Simulation summary

1. orthorhombic CsPbGaSe₃ (Cmcm, No. 63): r²SCAN+rVV10 electric field gradient (EFG) Vzz at gallium nuclei -8.56 ×10²¹ V/m², EFG asymmetry parameter η at the Ga site 0.34, unsigned quadrupole coupling constant (QCC) of Ga 35.4 MHz, highest pure quadrupole resonance frequency of gallium 18.0 MHz
2. CuZnPtO4 (Imma): r²SCAN+U electric field gradient (EFG) Vzz at copper nuclei -15.5 ×10²¹ V/m², EFG asymmetry parameter η at the Cu site 0.03, unsigned quadrupole coupling constant (QCC) of Cu 82.4 MHz, highest pure quadrupole resonance frequency of copper 41.2 MHz, electric field gradient (EFG) Vzz at zinc nuclei 0.74 ×10²¹ V/m², EFG asymmetry parameter η at the Zn site 0.89
3. monoclinic CuIn₅S₈ (C2, No. 5): r²SCAN electric field gradient (EFG) Vzz at copper nuclei 0.91 ×10²¹ V/m², EFG asymmetry parameter η at the Cu site 0.47, unsigned quadrupole coupling constant (QCC) of Cu 4.86 MHz, highest pure quadrupole resonance frequency of copper 2.52 MHz
4. tetragonal YMg₂Cu₂ (I4/mmm, No. 139): r²SCAN electric field gradient (EFG) Vzz at copper nuclei -2.55 ×10²¹ V/m², EFG asymmetry parameter η at the Cu site 0.00, unsigned quadrupole coupling constant (QCC) of Cu 13.6 MHz, highest pure quadrupole resonance frequency of copper 6.79 MHz
5. trigonal BaLaNi₂P₂ (P-3m1, No. 164): r²SCAN electric field gradient (EFG) Vzz at phosphorus nuclei -2.27 ×10²¹ V/m², EFG asymmetry parameter η at the P site 0.00
6. Fe14GaSi (P4/mmm): r²SCAN electric field gradient (EFG) Vzz at gallium nuclei -0.55 ×10²¹ V/m², EFG asymmetry parameter η at the Ga site 0.00, unsigned quadrupole coupling constant (QCC) of Ga 2.27 MHz, highest pure quadrupole resonance frequency of gallium 1.13 MHz, electric field gradient (EFG) Vzz at silicon nuclei 0.37 ×10²¹ V/m², EFG asymmetry parameter η at the Si site 0.00
7. cubic Mg₂RuH₆ (Fm-3m, No. 225): r²SCAN electric field gradient (EFG) Vzz at magnesium nuclei 0.00 ×10²¹ V/m², electric field gradient (EFG) Vzz at ruthenium nuclei 0.00 ×10²¹ V/m², electric field gradient (EFG) Vzz at hydrogen nuclei 1.01 ×10²¹ V/m², EFG asymmetry parameter η at the H site 0.00, unsigned quadrupole coupling constant (QCC) of H 0.070 MHz, highest pure quadrupole resonance frequency of hydrogen 0.052 MHz
8. BaZnAl2 (R3m): r²SCAN electric field gradient (EFG) Vzz at barium nuclei -4.74 ×10²¹ V/m², EFG asymmetry parameter η at the Ba site 0.00, unsigned quadrupole coupling constant (QCC) of Ba 27.1 MHz, highest pure quadrupole resonance frequency of barium 13.5 MHz, electric field gradient (EFG) Vzz at zinc nuclei 3.73 ×10²¹ V/m², EFG asymmetry parameter η at the Zn site 0.00
9. trigonal MnTi₄S₈ (P-3m1, No. 164): r²SCAN+rVV10 electric field gradient (EFG) Vzz at manganese nuclei -2.63 ×10²¹ V/m², EFG asymmetry parameter η at the Mn site 0.00, unsigned quadrupole coupling constant (QCC) of Mn 21.0 MHz, highest pure quadrupole resonance frequency of manganese 6.29 MHz
10. Ti3IrPtIn3 (P-6): r²SCAN electric field gradient (EFG) Vzz at titanium nuclei 5.19 ×10²¹ V/m², EFG asymmetry parameter η at the Ti site 0.07, unsigned quadrupole coupling constant (QCC) of Ti 31.0 MHz, highest pure quadrupole resonance frequency of titanium 6.64 MHz, electric field gradient (EFG) Vzz at indium nuclei -8.55 ×10²¹ V/m², EFG asymmetry parameter η at the In site 0.06
11. rhombohedral La₆CoZnIn₂ (R-3, No. 148): r²SCAN electric field gradient (EFG) Vzz at lanthanum nuclei -8.91 ×10²¹ V/m², EFG asymmetry parameter η at the La site 0.14, unsigned quadrupole coupling constant (QCC) of La 44.4 MHz, highest pure quadrupole resonance frequency of lanthanum 9.50 MHz, electric field gradient (EFG) Vzz at cobalt nuclei -0.15 ×10²¹ V/m², EFG asymmetry parameter η at the Co site 0.00
12. orthorhombic WMnP (Pnma, No. 62): r²SCAN electric field gradient (EFG) Vzz at tungsten nuclei -12.5 ×10²¹ V/m², EFG asymmetry parameter η at the W site 0.00, electric field gradient (EFG) Vzz at manganese nuclei -2.53 ×10²¹ V/m², EFG asymmetry parameter η at the Mn site 0.00, unsigned quadrupole coupling constant (QCC) of Mn 20.2 MHz, highest pure quadrupole resonance frequency of manganese 6.05 MHz
13. Ba2NiZn4 (I4/mmm): r²SCAN electric field gradient (EFG) Vzz at barium nuclei -4.80 ×10²¹ V/m², EFG asymmetry parameter η at the Ba site 0.00, unsigned quadrupole coupling constant (QCC) of Ba 27.4 MHz, highest pure quadrupole resonance frequency of barium 13.7 MHz, electric field gradient (EFG) Vzz at nickel nuclei 1.93 ×10²¹ V/m², EFG asymmetry parameter η at the Ni site 0.00
14. rhombohedral Zn₂FeSbO₆ (R3, No. 146): r²SCAN+U electric field gradient (EFG) Vzz at iron nuclei 0.78 ×10²¹ V/m², EFG asymmetry parameter η at the Fe site 0.03, electric field gradient (EFG) Vzz at antimony nuclei 0.67 ×10²¹ V/m², EFG asymmetry parameter η at the Sb site 0.01, unsigned quadrupole coupling constant (QCC) of Sb 8.77 MHz, highest pure quadrupole resonance frequency of antimony 2.63 MHz
15. orthorhombic NaMnPaS₄ (Imma, No. 74): r²SCAN electric field gradient (EFG) Vzz at sodium nuclei -0.88 ×10²¹ V/m², EFG asymmetry parameter η at the Na site 0.32, unsigned quadrupole coupling constant (QCC) of Na 2.21 MHz, highest pure quadrupole resonance frequency of sodium 1.12 MHz, electric field gradient (EFG) Vzz at manganese nuclei 2.49 ×10²¹ V/m², EFG asymmetry parameter η at the Mn site 0.87
16. tetragonal NbGaSb (P4/nmm, No. 129): r²SCAN electric field gradient (EFG) Vzz at niobium nuclei -3.90 ×10²¹ V/m², EFG asymmetry parameter η at the Nb site 0.00, unsigned quadrupole coupling constant (QCC) of Nb 30.2 MHz, highest pure quadrupole resonance frequency of niobium 5.03 MHz, electric field gradient (EFG) Vzz at gallium nuclei -7.34 ×10²¹ V/m², EFG asymmetry parameter η at the Ga site 0.00